Simulation summary

With rev-vdW-DF2//r2SCAN+rVV10, we obtain for the MoCl5/β-Si3N4(0001) adsorption system with site densities of 6.0 per nm² for NH2 and 6.0 per nm² for NH (adsorbed without dissociation, 0.67/nm²) (remark: not checked against measurements; the gap nearly closes, so it's sensitive to the cell and method) an adsorption energy (negative if bound) of -1.31 eV. Calculations on an In atom (bonded to 5 O; 2.66 Å from the defect) at interstitial H (charge +1; as a hydroxyl; nearest metals Zn at 2.4 Å, In at 2.7 Å, In at 2.7 Å, In at 2.7 Å and Ga at 3.4 Å) in amorphous multicomponent oxide with In, Ga and Zn cations in a mole ratio of 3:1:2 with r2SCAN (remark: not checked against measurements; a learned potential made the glass; without the cell's charged background, about 0.2 eV higher per unit of positive charge; with the core hole its sign may differ) yield an In 1s binding energy shift in the initial-state approximation, relative to the In mean in the pristine film of 0.24 eV and an initial-state indium 1s core-electron binding energy minus that of the same atom without the defect of 0.33 eV. With rev-vdW-DF2, we obtain for the reaction Ta(Cp)* → Ta(cyclo[CCHCHCHCH])* + H* on Si-terminated TaSi2(10-12) (remark: this method puts whole depositions too far uphill) an energy change of the surface reaction, each species adsorbed on its own of 0.22 eV. With ωB97M-V/C-PCM//B3LYP-D4, we obtain for Ge-Si bond oxidation by HO2⁻(aq) (Ge(OSiH3)3-SiH3 cluster, model for SiGe under native oxide) (3 additional explicit water molecules, 1 M etchant, stepwise oxidation) (remark: this method missed its lab check) a free energy of the pre-reaction complex with respect to the isolated reactants at 25 °C of 18.6 kJ/mol, a G_rel of the 1st intermediate (adduct, T = 25 °C, referenced to separated reactants) of -20.5 kJ/mol, a Gibbs energy of the second transition state relative to the separated reactants (Si-O forms and Ge-O breaks, 25 °C) of 9.2 kJ/mol, a Gibbs energy of the second intermediate relative to the separated reactants (with the bond whole, 25 °C) of -8.7 kJ/mol, a Gibbs energy of the third intermediate relative to the separated reactants (with the bond broken and nothing in its place, 25 °C) of -87.8 kJ/mol and a Gibbs energy of the fourth transition state relative to the separated reactants (Ge-O forms and O-O breaks, 25 °C) of -33.7 kJ/mol. Calculations on the gas-phase dissociative ionization e⁻ + C3H8 → iPr⁺ + H + 2 e⁻ (parent molecule: propane) with CCSD(T)//ωB97X-D3(BJ) yield a thermochemical threshold at 0 K of 11.57 eV. Calculations on an O atom (neighbours Ga at 1.91 Å (which has 4 O), Zn at 2.01 Å (4 O), In at 2.26 Å (5 O), In at 2.28 Å (5 O); 2.14 Å from the defect) at an O vacancy (charge +2; the missing O was bonded to 1 In, 1 Ga and 2 Zn; nearest metals Zn at 2.0 Å, Ga at 2.1 Å, In at 2.3 Å, Zn at 2.8 Å and Zn at 3.0 Å) in amorphous multicomponent oxide with In, Ga and Zn cations in a mole ratio of 5:1:6 with LAK on r2SCAN geometries (remark: such values missed their lab check; a learned potential made the glass) yield a C_Q(¹⁷O) of -2.07 MHz and an asymmetry parameter η of the electric field gradient tensor of 0.21. With ωB97M-V//ωB97X-D3(BJ), we obtain for the gas-phase dissociation GaEt2Cl⁺ → GaEtCl + C2H5⁺ (remark: not checked against measurements) a 0 K dissociation energy of 2.19 eV. Calculations on the gas-phase dissociation IrF(CO)2 → IrF(CO) + CO with CCSD(T)//ωB97X-D3(BJ) (remark: not checked against measurements; includes a large, rough spin-orbit shift) yield a bond cleavage energy at 0 K of 2.56 eV.